At the RPBE ΔSCF on r2SCAN+rVV10 geometries level, a surface Mo atom (bonded to O and 10 Mo, and to F of the adsorbate; 1.1 Å below the adsorbate-free surface's top heavy atom; one of 3 alike) beside intact adsorbed hexafluorobutadiene on Mo(110) with one threefold-site O atom per two top-layer Mo atoms (2×1 periodicity) (at a coverage of 0.89/nm²) (remark: its lab check passed, but had no case like this; a bond of the surface opens) shows a core-level Mo 3d5/2 binding energy (from the Fermi level, calibrated to one measured line) of 228.10 eV and a core-level Mo 3d5/2 binding-energy shift (relative to the substrate's own line) of 0.20 eV.